When EtCOOH adsorbed on bare TiN(100) (molecularly adsorbed at 0.86 per nm²) is calculated with rev-vdW-DF2 (remark: at best metastable, as a reacted form is lower in r2SCAN+rVV10), the shortest bond from adsorbate O to surface Ti is 2.18 Å.